According to PBEsol on HSE06 geometries, Mg$_{\mathrm{Zr}}$–N$_{\mathrm{O}}$ in monoclinic zirconia (charge +2, spin 1/2, on the O site with 3 Zr at a mean 2.09 Å, about C1 symmetry, nucleus: Zr with 6 O at 2.00 to 2.30 Å and 1 N at 2.63 Å, 2.63 Å from the atom with the most spin) (remark: the isotropic part lacks core polarization) has a b(⁹¹Zr) (axial hf coupling, A∥ = a + 2b) of -3.28 MHz.